{"formula": "B diffusion along the coincidence interface of Rh(111) with N-terminated wurtzite AlN(000-1)", "case": "4:3 lattice match, 30° rotation, strains of -0.1% and -0.1% in AlN", "xc": "DFT-r2SCAN", "remark": "this method missed its lab check; an idealized interface", "diffusion barrier of interstitial B along [-101] [eV]": 1.45, "diffusion barrier of interstitial B along [1-21] [eV]": 1.45}
{"formula": "diffusion of B along the Mo(110)–β-Si3N4(0001) coincidence boundary", "case": "15:2 lattice match, 19.5° rotation, strains of 3.6% and 1.5% in Si3N4", "xc": "DFT-r2SCAN", "remark": "this method missed its lab check; an idealized interface; some host atoms leave their sites in the lowest form", "diffusion barrier of interstitial B along [-111] [eV]": 2.25, "diffusion barrier of interstitial B along [1-12] [eV]": 1.97}
{"formula": "B diffusion along the Σ5(210)[001] STGB in fcc Cu", "xc": "DFT-r2SCAN", "remark": "this method missed its lab check; may depend on the cell's width", "diffusion barrier of interstitial B along [1-20] [eV]": 1.45}
{"formula": "B diffusion along the bcc Mo Σ5[001](310) STGB", "xc": "DFT-PBEsol", "remark": "the same calculation in r2SCAN missed its lab check", "diffusion barrier of interstitial B along [001] [eV]": 2.15, "diffusion barrier of interstitial B along [1-30] [eV]": 2.15}